* lanthanum heptatantalate (P-6c2): r2SCAN with independent particles and HSE06's gap, where absorption reaches 1 per μm photon energy at which absorption reaches 1 per μm 4.99 eV
* InAlS2 (indium aluminum sulfide) (R3m): r2SCAN with independent particles and HSE06's gap, where absorption reaches 1 per μm (remark: by direct transitions alone, 0.89 eV above the indirect gap) photon energy at which absorption reaches 1 per μm 2.81 eV